DFT results

Q: What does r²SCAN give for the MnPd6In(100) surface [No. 123] (outermost layer MnPd2In, subsurface 4 Pd and, on the other side, outermost layer 4 Pd, subsurface MnPd2In)?
A: The avg. surface energy γs is 1.55 J/m² and the average tensile surface stress (τ11 + τ22)/2 is 2.0 N/m.

Task: estimate the r²SCAN result for the gamma-TiCu(101) surface [No. 129] (outermost layer half a plane of Ti, subsurface Ti and, on the other side, outermost layer half a plane of Ti, subsurface Cu).
Answer: avg. surface energy γs 2.36 J/m² and average tensile surface stress (τ11 + τ22)/2 2.2 N/m

Q: What does r²SCAN give for the Bi6MgNb3O18(100) surface [No. 1] (outermost layer O, subsurface Bi and, on the other side, outermost layer O, subsurface O, Bi and MgO2)?
A: The avg. surface energy γs is 0.86 J/m² and the average tensile surface stress (τ11 + τ22)/2 is -0.3 N/m.

Q: What does r²SCAN give for the Cu2ZnSiTe2S2(110) surface [No. 5] (outermost layer half a plane of Zn, subsurface Te and, on the other side, outermost layer half a plane of Zn, subsurface S)?
A: The avg. surface energy γs is 0.44 J/m² and the average tensile surface stress (τ11 + τ22)/2 is 0.1 N/m.

Task: estimate the r²SCAN result for the ordered GaAs0.75P0.25(110) surface [No. 215] (outermost layer Ga2As2, subsurface Ga2AsP and, on the other side, outermost layer Ga2AsP, subsurface Ga2As2).
Answer: avg. surface energy γs 0.76 J/m², unoccupied surface-state position below the conduction band edge 0.12 eV and average tensile surface stress (τ11 + τ22)/2 0.6 N/m

Q: What does r²SCAN give for the RhIr5B4(001) surface [No. 12] (outermost layer Ir, subsurface B and, on the other side, outermost layer Ir, subsurface Ir and B)?
A: The avg. surface energy γs is 2.76 J/m² and the average tensile surface stress (τ11 + τ22)/2 is 3.3 N/m.

Task: estimate the r²SCAN result for the Pd25Ge9(10-11) surface [No. 147] (outermost layer 3 Pd, subsurface Pd and, on the other side, outermost layer Pd, subsurface Pd and Pd).
Answer: avg. surface energy γs 1.45 J/m² and average tensile surface stress (τ11 + τ22)/2 1.9 N/m

Q: What does r²SCAN give for the Sr2CuZnO2Se2(0001) surface [No. 156] (outermost layer Cu, subsurface Se and, on the other side, outermost layer O, subsurface Sr and Se)?
A: The avg. surface energy γs is 0.83 J/m² and the average tensile surface stress (τ11 + τ22)/2 is -0.1 N/m.